According to r²SCAN+rVV10, CsMgCd$_{3}$As$_{3}$ (space group Pmm2) has a m$_{e}$* along b of 0.14 m0, an effective electron mass in the a direction of 0.17 m0 and an effective electron mass in the c direction of 0.17 m0.
According to DFT (r2SCAN), CaMoN$_{3}$ (space group C2/m) has a m$_{e}$* along b of 2.1 m0, an effective mass of electrons at an angle of 9° to the crystallographic a axis of 2.2 m0 and an electron effective mass at 9° from c* of 6.9 m0.